Computed values

Zr6ZnSb2 (P-62m) was studied in r²SCAN, where its energy of formation equals -0.62 eV/atom.
Within GGA-PBEsol, gadolinium orthoarsenate (I4₁/a) is found to have an energy of formation of -2.42 eV/atom.
Within vdW-DF-cx, MnNa₂SnTe₄ (P4̄) (remark: doubtful: it includes the strain energy of another functional's geometry) is found to have an energy of formation of -0.35 eV/atom.
Within r²SCAN, Ca3SiO (Imma) is found to have an energy of formation of -1.64 eV/atom.
Within SCAN+rVV10, Br₆PdSe₂ (P1̄) is found to have an energy of formation of -0.44 eV/atom.
Within r²SCAN, As₄BeMgPbSi (C2) is found to have an energy of formation of -0.23 eV/atom.
ZrPt2In (P42/mmc) was studied in MS1 (remark: doubtful: it includes the strain energy of another functional's geometry), where its energy of formation equals -0.76 eV/atom.
Within r²SCAN, Al₄AsNP₂ (P3m1) is found to have an energy of formation of -0.66 eV/atom.
GeVZr (I4/mmm) was studied in r²SCAN, where its energy of formation equals -0.75 eV/atom.
Ca₂HgI₂O₂ (C2/m) was studied in r²SCAN, where its energy of formation equals -1.99 eV/atom.
MgPb₂S₅Sn₂ (R3m) was studied in BEEF-vdW (remark: doubtful: it includes the strain energy of another functional's geometry), where its energy of formation equals -0.69 eV/atom.
Within PET-OMat-S (machine-learned potential), Al3B4N4P3 (Imm2) (remark: doubtful: it includes the strain energy of another functional's geometry) is found to have an energy of formation of -0.36 eV/atom.